Calculated properties

| Crystal | Symmetry | Functional | Result |
|---|---|---|---|
| Li2MgHfO4 | I-4m2, no. 119 | r2SCAN shifted to the HSE06 gap | refractive index at long wavelengths 1.84; electronic permittivity 3.40; refractive index at 589 nm 1.87; birefringence at long wavelengths 0.063; birefringence at 589 nm 0.067; Abbe number 51 |
| MnAlSi | Pnma | r2SCAN shifted to the HSE06 gap | refractive index at long wavelengths 3.90; electronic permittivity 15.2; refractive index at 589 nm 4.39; birefringence at long wavelengths 0.140; birefringence at 589 nm 0.253; onset of direct absorption at 1 per μm 2.43 eV |
| Pb2Nb2O3(SeO3)4 | C2/c, no. 15 | r2SCAN shifted to the HSE06 gap | refractive index at long wavelengths 2.04; electronic permittivity 4.17; refractive index at 589 nm 2.10; birefringence at long wavelengths 0.058; birefringence at 589 nm 0.066; Abbe number 23 |
| SrYCuTeS2 | Cmcm | r2SCAN+rVV10 shifted to the HSE06 gap | refractive index at long wavelengths 2.52; electronic permittivity 6.33; refractive index at 589 nm 2.73; birefringence at long wavelengths 0.093; birefringence at 589 nm 0.136; onset of direct absorption at 1 per μm 2.66 eV |
| CaBiO2Cl | P21/m, no. 11 | r2SCAN shifted to the HSE06 gap | refractive index at long wavelengths 1.96; electronic permittivity 3.82; refractive index at 589 nm 2.00; birefringence at long wavelengths 0.094; birefringence at 589 nm 0.102; Abbe number 27 |
| Tl2CdGeO4 | Pmn21 | r2SCAN+rVV10 shifted to the HSE06 gap | refractive index at long wavelengths 2.20; electronic permittivity 4.85; refractive index at 589 nm 2.37; birefringence at long wavelengths 0.170; birefringence at 589 nm 0.299; onset of direct absorption at 1 per μm 2.83 eV |
| Ag2Bi2SeS3 | Imm2, no. 44 | r2SCAN shifted to the HSE06 gap | refractive index at long wavelengths 4.80; electronic permittivity 23.0; refractive index at 589 nm 3.99; birefringence at long wavelengths 1.649; birefringence at 589 nm 0.598; onset of direct absorption at 1 per μm 0.67 eV |
| Fr2Mg3H8 | C2/m, no. 12 | r2SCAN shifted to the HSE06 gap | refractive index at long wavelengths 1.80; electronic permittivity 3.22; refractive index at 589 nm 1.85; birefringence at long wavelengths 0.022; birefringence at 589 nm 0.026; Abbe number 21 |
| C5H8N6O | P-1 | r2SCAN+rVV10 shifted to the HSE06 gap | refractive index at long wavelengths 1.81; electronic permittivity 3.26; refractive index at 589 nm 1.86; birefringence at long wavelengths 0.462; birefringence at 589 nm 0.528; Abbe number 20 |
| Na2Tl2PtO6 | C2/m, no. 12 | r2SCAN shifted to the HSE06 gap | refractive index at long wavelengths 2.26; electronic permittivity 5.09; refractive index at 589 nm 2.40; birefringence at long wavelengths 0.372; birefringence at 589 nm 0.474; onset of direct absorption at 1 per μm 2.88 eV |
| LiTlOsCl6 | P-31c | r2SCAN+rVV10 shifted to the HSE06 gap | refractive index at long wavelengths 2.13; electronic permittivity 4.54; refractive index at 589 nm 2.16; birefringence at long wavelengths 0.011; birefringence at 589 nm 0.494; onset of direct absorption at 1 per μm 1.61 eV |
| Ba3Al2(HPO3)6 | R-3, no. 148 | r2SCAN shifted to the HSE06 gap | refractive index at long wavelengths 1.64; electronic permittivity 2.71; refractive index at 589 nm 1.66; birefringence at long wavelengths 0.006; birefringence at 589 nm 0.006; Abbe number 70 |
| Mn2(SO3)(OH)2 | Pnma, no. 62 | r2SCAN+U shifted to the HSE06 gap | refractive index at long wavelengths 1.75; electronic permittivity 3.06; refractive index at 589 nm 1.77; birefringence at long wavelengths 0.043; birefringence at 589 nm 0.043; Abbe number 44 |
| Rb4SmTm3Se8 | R-3m, no. 166 | r2SCAN+rVV10 shifted to the HSE06 gap | refractive index at long wavelengths 2.27; electronic permittivity 5.16; refractive index at 589 nm 2.41; birefringence at long wavelengths 0.104; birefringence at 589 nm 0.145; onset of direct absorption at 1 per μm 3.44 eV |
| Ba3Lu2O5Te | P4/mmm, no. 123 | r2SCAN shifted to the HSE06 gap | refractive index at long wavelengths 2.15; electronic permittivity 4.64; refractive index at 589 nm 2.24; birefringence at long wavelengths 0.053; birefringence at 589 nm 0.062; Abbe number 19 |
| Li2BeGeO4 | I-4 | r2SCAN shifted to the HSE06 gap | refractive index at long wavelengths 1.68; electronic permittivity 2.83; refractive index at 589 nm 1.70; birefringence at long wavelengths 0.017; birefringence at 589 nm 0.018; Abbe number 62 |
| CsTlSnO3 | C2/c | r2SCAN shifted to the HSE06 gap | refractive index at long wavelengths 1.97; electronic permittivity 3.89; refractive index at 589 nm 2.06; birefringence at long wavelengths 0.148; birefringence at 589 nm 0.185; Abbe number 15 |
| ordered Cs0.5Rb0.5Cl3 | P2/m, no. 10 | r2SCAN+rVV10 shifted to the HSE06 gap | refractive index at long wavelengths 1.95; electronic permittivity 3.81; refractive index at 589 nm 2.05; birefringence at long wavelengths 0.917; birefringence at 589 nm 1.095; onset of direct absorption at 1 per μm 3.85 eV |
| DyPN2 | Pmmn, no. 59 | r2SCAN shifted to the HSE06 gap | refractive index at long wavelengths 2.35; electronic permittivity 5.50; refractive index at 589 nm 2.50; birefringence at long wavelengths 0.369; birefringence at 589 nm 0.450; onset of direct absorption at 1 per μm 3.00 eV |
| Cd(VO)2(PO4)2 | P21/c | r2SCAN+U shifted to the HSE06 gap | refractive index at long wavelengths 1.85; electronic permittivity 3.42; refractive index at 589 nm 1.88; birefringence at long wavelengths 0.119; birefringence at 589 nm 0.129; Abbe number 36 |
| AgBi5Se8 | F-43m | r2SCAN+rVV10 shifted to the HSE06 gap | refractive index at long wavelengths 3.45; electronic permittivity 11.9; refractive index at 589 nm 4.23; onset of direct absorption at 1 per μm 1.80 eV; theoretical onset above band gap 0.19 eV; onset of direct absorption at 10 per μm 1.95 eV |
| Rb4Y3ScS8 | R-3m | r2SCAN+rVV10 shifted to the HSE06 gap | refractive index at long wavelengths 2.17; electronic permittivity 4.70; refractive index at 589 nm 2.27; birefringence at long wavelengths 0.088; birefringence at 589 nm 0.114; Abbe number 14 |
| Ca8Bi4H2O | I4/mmm | r2SCAN shifted to the HSE06 gap with spin–orbit coupling | refractive index at long wavelengths 3.01; electronic permittivity 9.05; refractive index at 589 nm 3.69; birefringence at long wavelengths 0.083; birefringence at 589 nm 0.044; onset of direct absorption at 1 per μm 1.31 eV |
| OsBrCl6 | C2/c, no. 15 | r2SCAN+rVV10 shifted to the HSE06 gap | refractive index at long wavelengths 2.29; electronic permittivity 5.23; refractive index at 589 nm 2.93; birefringence at long wavelengths 0.617; birefringence at 589 nm 1.118; onset of direct absorption at 1 per μm 1.80 eV |
| K3Tl3ZrO8 | R-3m, no. 166 | r2SCAN shifted to the HSE06 gap | refractive index at long wavelengths 2.03; electronic permittivity 4.13; refractive index at 589 nm 2.13; birefringence at long wavelengths 0.199; birefringence at 589 nm 0.251; onset of direct absorption at 1 per μm 2.85 eV |
| Na2RuH6 | Cmcm, no. 63 | r2SCAN shifted to the HSE06 gap | refractive index at long wavelengths 2.17; electronic permittivity 4.72; refractive index at 589 nm 2.30; birefringence at long wavelengths 0.168; birefringence at 589 nm 0.242; onset of direct absorption at 1 per μm 2.43 eV |
| CsLi2SbI6 | R-3 | r2SCAN+rVV10 shifted to the HSE06 gap | refractive index at long wavelengths 2.13; electronic permittivity 4.52; refractive index at 589 nm 2.30; birefringence at long wavelengths 0.063; birefringence at 589 nm 0.098; Abbe number 7.4 |
| CaSb2F8 | C2/m, no. 12 | r2SCAN+rVV10 shifted to the HSE06 gap | refractive index at long wavelengths 1.63; electronic permittivity 2.65; refractive index at 589 nm 1.65; birefringence at long wavelengths 0.070; birefringence at 589 nm 0.077; Abbe number 40 |
| K3CuNi2F9 | C2/m, no. 12 | r2SCAN+U shifted to the HSE06 gap | refractive index at long wavelengths 1.49; electronic permittivity 2.23; refractive index at 589 nm 1.50; birefringence at long wavelengths 0.034; birefringence at 589 nm 0.038; Abbe number 65 |
| SrZn3(CO3)4 | R32, no. 155 | r2SCAN shifted to the HSE06 gap | refractive index at long wavelengths 1.71; electronic permittivity 2.92; refractive index at 589 nm 1.73; birefringence at long wavelengths 0.179; birefringence at 589 nm 0.188; Abbe number 61 |
| LiMnPa2Se6 | R3, no. 146 | r2SCAN+rVV10 shifted to the HSE06 gap | refractive index at long wavelengths 2.64; electronic permittivity 6.96; refractive index at 589 nm 2.88; birefringence at long wavelengths 0.035; birefringence at 589 nm 0.441; onset of direct absorption at 1 per μm 2.00 eV |
| KEr2CuSe4 | Cmcm, no. 63 | r2SCAN shifted to the HSE06 gap | refractive index at long wavelengths 2.48; electronic permittivity 6.16; refractive index at 589 nm 2.69; birefringence at long wavelengths 0.108; birefringence at 589 nm 0.128; onset of direct absorption at 1 per μm 2.24 eV |